monoclinic NiZr<sub>2</sub>Ge (P2<sub>1</sub>/m); DFT (r2SCAN); mean bond length between the Ni site and its 9 nearest neighbours: 2.711 Å